Computed values

Formula	Case	Functional	Result
the transition state of the gas-phase reaction HfCp2Cl2 + SiH(NH2)3 → HfHCp2Cl + SiCl(NH2)3	singlet path; second reactant: a molecular model of a hydride on nitride; surface modeled: silicon nitride	ωB97X-D3(BJ)	r_Hf–Cl (breaking bond) 2.70 Å; Mayer bond order (MBO) of the Hf–Cl bond being broken 0.37; r_Si–H (breaking bond) 2.15 Å; Mayer bond order (MBO) of the Si–H bond being broken 0.16; forming Hf–H bond length 1.88 Å; Hf–H Mayer bond order (forming bond) 0.73
gaseous HfCl3(OSiH3)	-	PBE0-D3(BJ)	Hf-L bond length (L bound through Cl) 2.319 Å; Hf-L bond length (L bound through O) 1.886 Å; IAO partial charge of the central Hf atom 1.35 e; atoms-in-molecules (AIM) charge of the central Hf atom 2.50 e